Calculated properties

amorphous InGaZnO4 of low density (5.24 g/cm³), Ga atom (bonded to 4 O; 3.76 Å from the defect) at an O vacancy holding one H (charge +1; as H on metal; the missing O was bonded to 1 In and 2 Zn; nearest metals Zn at 1.8 Å, In at 2.2 Å, Zn at 2.9 Å, Ga at 3.1 Å and Ga at 3.2 Å) | LAK on r²SCAN geometries (remark: such values missed their lab check; a learned potential made the glass) | quadrupole coupling C_Q of ⁷¹Ga 17.5 MHz
amorphous oxide with a metal composition of In:Ga:Zn = 1:2:1, Ga atom (bonded to 5 O; 2.33 Å from the defect) at an O vacancy holding one H (charge +1; as H on metal; the missing O was bonded to 3 Ga; nearest metals Ga at 1.9 Å, Ga at 2.3 Å, Ga at 2.3 Å, Zn at 2.5 Å and Ga at 3.4 Å) | LAK on r²SCAN geometries (remark: such values missed their lab check; a learned potential made the glass) | quadrupole coupling C_Q of ⁷¹Ga -16.3 MHz
amorphous oxide with a metal composition of In:Ga:Zn = 1:3:2, Ga atom (bonded to 4 O at 1.83 to 1.89 Å), non-defective cell, melt-quench realization 4 | r²SCAN with semicore states (remark: such values missed their lab check; a learned potential made the glass) | quadrupole coupling C_Q of ⁷¹Ga 15.7 MHz